Computed values

PtAl [P2₁3], free-standing 1.22 nm thick (100) film, 10-atomic-layer slab, both surfaces Al/Pt-terminated and cut 0.92 Å above the next Al/Pt layer, ordered H adlayer on the top surface at 4.2 atoms/nm²; r2SCAN (remark: not checked against measurements); [E(slab + n H) − E(slab) − (n/2) E(H₂)]/n without ZPE: -0.25 eV
HfZrO4 [Pc], Al on Zr's site next to W on Hf's site, polar orthorhombic phase, Hf and Zr in alternate (001) planes, charge +1, atom: Al with 6 O at 1.90 to 2.10 Å, part of the defect; r²SCAN ΔSCF (remark: such values missed their lab check, which had only other elements); Al 2p BE shift referenced to the aluminum-on-hafnium defect with charge -1: 0.09 eV; initial-state component of the Al 2p XPS chemical shift, referenced to aluminum substituting for hafnium in the -1 charge state: 0.07 eV; Al 2p XPS shift due to final-state effects (referenced to aluminum substituting for hafnium in the -1 charge state): 0.02 eV
IrO₂ [P4₂/mnm], substitutional Bi on the O site (Bi_O), element-rich limits at μ_i = μ_i(pure element) or where a vacancy formation energy reaches zero, other compounds neglected; PBEsol on r²SCAN geometries (remark: not checked against measurements); heat of solution of bulk bismuth at the Ir-rich limit: 7.45 eV; heat of solution of bulk bismuth at the O-rich limit: 8.78 eV
amorphous In-Zn mixed oxide with a molar In-to-Zn ratio of 1:5, O atom (neighbours Zn at 1.87 Å (which has 3 O), Zn at 1.95 Å (3 O), Zn at 1.98 Å (4 O); 3.16 Å from the defect) at an O vacancy with one H 2.0 Å away (charge 0; as H on metal; the missing O was bonded to 4 Zn; the metals nearest to the vacant site are Zn at 1.9 Å, Zn at 1.9 Å, Zn at 2.3 Å, Zn at 2.4 Å and Zn at 3.4 Å); HSE06 on r²SCAN geometries (remark: a learned potential made the glass; it may ionize in a larger cell; this form is never the stable one in HSE06); N_s↑ − N_s↓ in the atom's PAW sphere: 0.008 electrons; on-site p spin magnetisation within the PAW radius: 0.056 electrons
amorphous In-Ga-Zn oxide (In:Ga:Zn = 3:1:1), Ga atom (bonded to 4 O; 3.73 Å from the defect) at interstitial H (charge +1; as a hydroxyl; nearest metals In at 2.5 Å, Ga at 2.6 Å, In at 2.7 Å, In at 2.7 Å and In at 2.7 Å); r2SCAN (remark: not checked against measurements; a learned potential made the glass; without the cell's charged background, about 0.2 eV higher per unit of positive charge; with the core hole its sign may differ); initial-state Ga 1s core-level binding energy shift relative to the Ga average in the defect-free film: 0.01 eV; initial-state ΔBE(Ga 1s) vs. the same atom without the defect: -0.01 eV
bis(dimethylamino)dimethylsilane (BDMADMS) adsorbed on the bare Cu(100) surface, intact molecule, surface coverage 0.99 nm^-2; rev-vdW-DF2 (remark: the same calculation in r2SCAN+rVV10 missed its lab check); adsorbate binding energy E_b (more negative = stronger binding): -1.01 eV
Zn-on-Hf substitutional defect near the amorphous HfO₂/amorphous InGa₃Zn₂O₈ heterointerface, 5.6 Å into amorphous HfO₂ from interface 2, site bonded to 7 O, E_F at the VBM of amorphous InGa₃Zn₂O₈, vs hcp Zn and hcp Hf; HISS (remark: one site in one model; not converged with the cell's size; a hybrid's energy for a metal is a doubtful reference; not checked against measurements); formation energy of the +2 charge state: 6.76 eV; formation energy of the +1 charge state: 8.66 eV
the reaction (CH3)2NNH2* → CH3N(CH3)NH* + H* on Pt(111); harmonic transition-state theory on rev-vdW-DF2 (remark: this method missed its lab check on barriers); log10(k_1/s⁻¹), forward step, T = 200 °C: 4.0; log10(k_1/s⁻¹), forward step, T = 300 °C: 5.4; log10(k_1/s⁻¹), forward step, T = 400 °C: 6.4; log10 k_b (s⁻¹ per site, unit coverages) at 300 °C: 5.2; log10 of the reaction probability per gas-surface collision at 300 °C: 0.0
Ti₅Si₃ [P6₃/mcm], H hopping between interstitial positions, ∥ (001) plane, direction of lowest diffusivity, no quantum tunneling; PBEsol + harmonic transition-state theory on rescaled r²SCAN geometries and vibrations (remark: not checked against measurements); log10 diffusivity (m²/s, T = 100 °C): -25.2; log10 diffusivity (m²/s, T = 400 °C): -16.4; log10 diffusivity (m²/s, T = 800 °C): -12.4; effective activation energy of diffusivity, −k_B d(ln D)/d(1/T), at 400 °C: 1.44 eV; log10 of the diffusion pre-exponential factor D_0 (m²/s) at 400 °C: -5.6
gas-phase dissociation As(NEtMe)2(OH) → As(NEtMe)2 + OH; ωB97M-V//ωB97X-D3(BJ) (remark: not checked against measurements); BDE at 0 K: 3.67 eV
CH3 adsorbed on Si-terminated MnP-type RhSi(011) (axes b < a < c) precovered with 8.8 CH3 per nm², surface cell area 1.58 nm²; rev-vdW-DF2 (remark: this method missed its lab check on clean surfaces; the layer rearranges into a lower form than its reference; the search may have missed a lower arrangement of the layer); adsorption energy ΔE_ads (exothermic negative): -1.41 eV; adsorption energy relative to that on the clean surface (positive = destabilized): 1.23 eV
unpassivated (101̄0) face of wurtzite ZnO, ordered monolayer of the thiol C6H5F9S (R-SH → RS* + H*, R = 1H,1H,2H,2H-perfluorohexyl, H* on a surface anion); rev-vdW-DF2 (remark: not checked against measurements; a small difference, which magnifies errors); grafting energy per additional molecule between grafting densities of 1.99 and 2.39 nm⁻² (negative = favourable): -1.9 eV; grafting energy per additional molecule between grafting densities of 2.39 and 2.98 nm⁻² (negative = favourable): -2.1 eV